Simulation summary

Within r2SCAN, B on Ga's site in alpha-Ga2O3 in R-3c (neutral, B relaxed off the site) is found to have a distance of the boron atom from its nominal lattice position of 0.84 Å. B on In's site in zinc-blende InAs in F-43m (neutral) was studied in r2SCAN, where its distance of the boron atom from its nominal lattice position equals 0.01 Å. Within r2SCAN, substitutional B on the N site in AlN (q = -2) is found to have a distance of the boron atom from its nominal lattice position of 0.18 Å. Substitutional B on the Al site in AlSb (zero net charge) was studied in r2SCAN, where its distance of the boron atom from its nominal lattice position equals 0.01 Å.